| formula | case | functional | remark | isotropic ⁸⁹Y hyperfine coupling a [MHz] | axial ⁸⁹Y hyperfine coupling b (A∥ = a + 2b) [MHz] |
|---|---|---|---|---|---|
| cubic yttrium sesquioxide | (Ca(Y)–Hf(Y)) defect complex, charge +1, spin 1/2, on the Y site with 6 O at a mean 2.28 Å and the Y site with 6 O at a mean 2.28 Å, about C1 symmetry, nucleus: Y with 6 O at 2.17 to 2.53 Å, 2.53 Å from the atom with the most spin | PBEsol on HSE06 geometries | the isotropic part lacks core polarization | 6.24 | -1.30 |